First-principles data

According to r²SCAN with a full core hole, an O atom (neighbours Ga at 1.82 Å (which has 5 O), Ga at 1.91 Å (5 O), Ga at 2.20 Å (6 O)) in amorphous Ga2O3 (defect-free, quenched sample 4, rearranged to a lower form, 1 eV broadening, energy scale calibrated to ZnO's measured peak) (remark: not checked against measurements; a learned potential made the glass) has a σ_peak (O K-edge absorption, 1st of 2 peaks) of 1.32 Mb and a σ_abs at O K-edge peak 2 of 2 of 0.60 Mb.
According to r²SCAN with half a core hole, an O atom (neighbours Zn at 2.05 Å (which has 4 O), In at 2.13 Å (5 O), In at 2.13 Å (5 O), In at 2.14 Å (6 O); 2.67 Å from the defect) at an O vacancy (charge 0; the missing O was bonded to 3 In and 1 Zn; nearest metals Zn at 1.9 Å, In at 2.1 Å, In at 2.2 Å, In at 2.7 Å and Zn at 3.3 Å) in amorphous In-Zn mixed oxide with a molar In-to-Zn ratio of 1:1 (1 eV broadening, energy scale calibrated to ZnO's measured peak) (remark: not checked against measurements; a learned potential made the glass; the structure isn't a minimum in HSE06; it may ionize in a larger cell) has a σ_peak (O K-edge absorption, 1st of 4 peaks) of 0.59 Mb, a σ_abs at O K-edge peak 2 of 4 of 1.13 Mb, an absolute height of the 3rd of 4 oxygen K-edge absorption peaks of 0.40 Mb and a σ_peak (O K-edge, peak 4 of 4) of 0.35 Mb.
According to r²SCAN with half a core hole, an O atom (neighbours Ga at 1.90 Å (which has 3 O), Ga at 2.14 Å (4 O), In at 2.19 Å (6 O), In at 2.37 Å (6 O); 2.61 Å from the defect) at an O vacancy (charge 0; the missing O was bonded to 1 In and 2 Ga; nearest metals Ga at 1.6 Å, Ga at 1.9 Å, In at 2.0 Å, Ga at 3.2 Å and In at 3.2 Å) in amorphous In-Ga mixed oxide with a molar In-to-Ga ratio of 3:1 (1 eV broadening, energy scale calibrated to ZnO's measured peak) (remark: not checked against measurements; a learned potential made the glass) has a σ_peak (O K-edge absorption, 1st of 4 peaks) of 0.96 Mb, a σ_abs at O K-edge peak 2 of 4 of 0.78 Mb, an absolute height of the 3rd of 4 oxygen K-edge absorption peaks of 0.94 Mb and a σ_peak (O K-edge, peak 4 of 4) of 0.94 Mb.
At the LAK with a full core hole on r²SCAN geometries level, an O atom (neighbours Ga at 1.80 Å (which has 4 O), In at 2.14 Å (6 O), In at 2.15 Å (5 O)) in amorphous In-Ga-Zn-O (In:Ga:Zn = 1:2:1) (defect-free, quenched sample 1, 1 eV broadening, energy scale calibrated to ZnO's measured peak) (remark: not checked against measurements; a learned potential made the glass) shows a σ_peak (O K-edge absorption, 1st of 2 peaks) of 1.01 Mb and a σ_abs at O K-edge peak 2 of 2 of 0.79 Mb.
According to r²SCAN with half a core hole, an O atom (of a hydroxyl; neighbours Zn at 2.03 Å (which has 4 O), Zn at 2.09 Å (4 O), In at 2.15 Å (5 O); H at 0.980 Å; 0.98 Å from the defect) at interstitial H (charge +1; as a hydroxyl; nearest metals Zn at 2.4 Å, In at 2.5 Å, Zn at 2.8 Å, Zn at 2.9 Å and Ga at 3.2 Å) in low-density a-InGaZnO4 model with ρ = 4.75 g·cm⁻³ (1 eV broadening, energy scale calibrated to ZnO's measured peak) (remark: not checked against measurements; a learned potential made the glass; includes a lasting rearrangement of the glass) has a σ_peak (O K-edge absorption, 1st of 2 peaks) of 0.80 Mb and a σ_abs at O K-edge peak 2 of 2 of 1.54 Mb.
According to r²SCAN with a full core hole, an O atom (neighbours In at 2.08 Å (which has 5 O), In at 2.09 Å (6 O), In at 2.21 Å (5 O); 3.61 Å from the defect) at an O vacancy (charge 0; the missing O was bonded to 3 In; nearest metals In at 1.9 Å, In at 2.4 Å, In at 3.1 Å, In at 3.7 Å and In at 3.8 Å) in amorphous In2O3 (1 eV broadening, energy scale calibrated to ZnO's measured peak) (remark: not checked against measurements; a learned potential made the glass; the structure isn't a minimum in HSE06; it may ionize in a larger cell; includes a lasting rearrangement of the glass) has a σ_peak (O K-edge absorption, 1st of 3 peaks) of 1.11 Mb, a σ_abs at O K-edge peak 2 of 3 of 0.65 Mb and an absolute height of the 3rd of 3 oxygen K-edge absorption peaks of 0.61 Mb.
According to r²SCAN with a full core hole, an O atom (of a hydroxyl; neighbours Zn at 2.02 Å (which has 4 O), Zn at 2.05 Å (4 O), In at 2.30 Å (6 O); H at 0.993 Å; 0.99 Å from the defect) at interstitial H (charge +1; as a hydroxyl; nearest metals Zn at 2.3 Å, Zn at 2.4 Å, In at 2.7 Å, In at 2.8 Å and Ga at 2.9 Å) in amorphous In-Ga-Zn oxide (In:Ga:Zn = 4:2:3) (1 eV broadening, energy scale calibrated to ZnO's measured peak) (remark: not checked against measurements; a learned potential made the glass; the structure isn't a minimum in HSE06; includes a lasting rearrangement of the glass) has a σ_abs at the only O K-edge peak of 1.18 Mb.
According to LAK with a full core hole on r²SCAN geometries, an O atom (neighbours Ga at 1.88 Å (which has 4 O), In at 2.10 Å (5 O), In at 2.11 Å (4 O); 2.62 Å from the defect) at an O vacancy (charge 0; the missing O was bonded to 4 In; nearest metals In at 1.7 Å, In at 1.9 Å, In at 2.4 Å, In at 2.7 Å and In at 3.5 Å) in amorphous In-Ga-Zn-O (In:Ga:Zn = 4:1:1) (1 eV broadening, energy scale calibrated to ZnO's measured peak) (remark: not checked against measurements; a learned potential made the glass) has a σ_peak (O K-edge absorption, 1st of 2 peaks) of 1.01 Mb and a σ_abs at O K-edge peak 2 of 2 of 0.37 Mb.
According to LAK with a full core hole on r²SCAN geometries, an O atom (of a hydroxyl; neighbours Zn at 1.97 Å (which has 4 O), In at 2.14 Å (5 O); H at 0.970 Å; 0.97 Å from the defect) at interstitial H (charge +1; as a hydroxyl; nearest metals Zn at 2.5 Å, Zn at 2.5 Å, In at 2.7 Å, Ga at 2.9 Å and Zn at 3.0 Å) in amorphous In-Ga-Zn-O (In:Ga:Zn = 1:3:6) (1 eV broadening, energy scale calibrated to ZnO's measured peak) (remark: not checked against measurements; a learned potential made the glass; the structure isn't a minimum in HSE06) has a σ_peak (O K-edge absorption, 1st of 2 peaks) of 1.24 Mb and a σ_abs at O K-edge peak 2 of 2 of 0.82 Mb.
At the r²SCAN with half a core hole level, an O atom (of a hydroxyl; neighbours In at 2.13 Å (which has 6 O), In at 2.25 Å (6 O), In at 2.34 Å (6 O); H at 1.008 Å; 1.01 Å from the defect) at interstitial H (charge +1; as a hydroxyl; nearest metals Zn at 2.2 Å, In at 2.6 Å, In at 2.7 Å, In at 2.8 Å and In at 2.9 Å) in amorphous In-Ga-Zn-O (In:Ga:Zn = 10:1:1) (1 eV broadening, energy scale calibrated to ZnO's measured peak) (remark: not checked against measurements; a learned potential made the glass) shows a σ_peak (O K-edge absorption, 1st of 2 peaks) of 0.92 Mb and a σ_abs at O K-edge peak 2 of 2 of 1.19 Mb.
According to r²SCAN with a full core hole, an O atom (neighbours Ga at 2.02 Å (which has 5 O), In at 2.07 Å (5 O), In at 2.10 Å (5 O)) in amorphous In-Ga mixed oxide with a molar In-to-Ga ratio of 1:1 (defect-free, quenched sample 1, 1 eV broadening, energy scale calibrated to ZnO's measured peak) (remark: not checked against measurements; a learned potential made the glass) has a σ_peak (O K-edge absorption, 1st of 4 peaks) of 0.93 Mb, a σ_abs at O K-edge peak 2 of 4 of 0.57 Mb, an absolute height of the 3rd of 4 oxygen K-edge absorption peaks of 0.72 Mb and a σ_peak (O K-edge, peak 4 of 4) of 0.65 Mb.
At the LAK with a full core hole on r²SCAN geometries level, an O atom (neighbours In at 2.08 Å (which has 6 O), In at 2.17 Å (5 O), In at 2.18 Å (4 O); 2.82 Å from the defect) at an O vacancy (charge 0; the missing O was bonded to 3 In; nearest metals In at 1.9 Å, In at 1.9 Å, In at 2.0 Å, Ga at 3.5 Å and In at 3.8 Å) in amorphous In-Ga-Zn-O (In:Ga:Zn = 3:1:1) (1 eV broadening, energy scale calibrated to ZnO's measured peak) (remark: not checked against measurements; a learned potential made the glass) shows a σ_peak (O K-edge absorption, 1st of 4 peaks) of 0.89 Mb, a σ_abs at O K-edge peak 2 of 4 of 0.73 Mb, an absolute height of the 3rd of 4 oxygen K-edge absorption peaks of 0.49 Mb and a σ_peak (O K-edge, peak 4 of 4) of 0.41 Mb.
According to r²SCAN with half a core hole, an O atom (neighbours In at 2.02 Å (which has 5 O), In at 2.19 Å (6 O), In at 2.20 Å (7 O); 2.93 Å from the defect) at an O vacancy (charge +2; the missing O was bonded to 1 In and 3 Zn; nearest metals Zn at 1.8 Å, Zn at 2.4 Å, Zn at 2.5 Å, Zn at 2.9 Å and In at 3.2 Å) in amorphous In-Ga-Zn-O (In:Ga:Zn = 5:1:6) (1 eV broadening, energy scale calibrated to ZnO's measured peak) (remark: not checked against measurements; a learned potential made the glass) has a σ_peak (O K-edge absorption, 1st of 3 peaks) of 0.93 Mb, a σ_abs at O K-edge peak 2 of 3 of 0.81 Mb and an absolute height of the 3rd of 3 oxygen K-edge absorption peaks of 0.50 Mb.
At the r²SCAN with half a core hole level, an O atom (neighbours Zn at 1.98 Å (which has 4 O), In at 2.14 Å (6 O), In at 2.23 Å (6 O), In at 2.24 Å (6 O)) in amorphous In-Ga-Zn-O (In:Ga:Zn = 3:1:2) (defect-free, quenched sample 2, 1 eV broadening, energy scale calibrated to ZnO's measured peak) (remark: not checked against measurements; a learned potential made the glass) shows a σ_peak (O K-edge absorption, 1st of 6 peaks) of 0.99 Mb, a σ_abs at O K-edge peak 2 of 6 of 0.99 Mb, an absolute height of the 3rd of 6 oxygen K-edge absorption peaks of 0.86 Mb, a σ_peak (O K-edge, peak 4 of 6) of 0.85 Mb, a σ_peak (O K-edge, peak 5 of 6) of 0.84 Mb and a σ_peak (O K-edge, peak 6 of 6) of 0.43 Mb.
According to r²SCAN with a full core hole, an O atom (neighbours Ga at 1.89 Å (which has 4 O), In at 2.11 Å (6 O), Zn at 2.14 Å (4 O), In at 2.25 Å (6 O); 3.95 Å from the defect) at an O vacancy (charge +2; the missing O was bonded to 2 In, 1 Ga and 1 Zn; nearest metals Zn at 2.2 Å, Ga at 2.4 Å, In at 2.4 Å, In at 2.6 Å and Zn at 3.5 Å) in amorphous In-Ga-Zn-O (In:Ga:Zn = 2:1:1) (1 eV broadening, energy scale calibrated to ZnO's measured peak) (remark: not checked against measurements; a learned potential made the glass) has a σ_peak (O K-edge absorption, 1st of 4 peaks) of 1.01 Mb, a σ_abs at O K-edge peak 2 of 4 of 1.00 Mb, an absolute height of the 3rd of 4 oxygen K-edge absorption peaks of 0.82 Mb and a σ_peak (O K-edge, peak 4 of 4) of 0.53 Mb.
At the r²SCAN with a full core hole level, an O atom (neighbours Ga at 1.87 Å (which has 5 O), Ga at 1.90 Å (4 O), Zn at 1.98 Å (4 O); 3.96 Å from the defect) at an O vacancy (charge +2; the missing O was bonded to 1 In, 1 Ga and 1 Zn; nearest metals In at 2.2 Å, Ga at 2.5 Å, Zn at 2.7 Å, Zn at 3.0 Å and Ga at 3.8 Å) in amorphous In-Ga-Zn oxide (In:Ga:Zn = 1:3:2) (1 eV broadening, energy scale calibrated to ZnO's measured peak) (remark: not checked against measurements; a learned potential made the glass; includes a lasting rearrangement of the glass) shows a σ_peak (O K-edge absorption, 1st of 2 peaks) of 1.33 Mb and a σ_abs at O K-edge peak 2 of 2 of 0.62 Mb.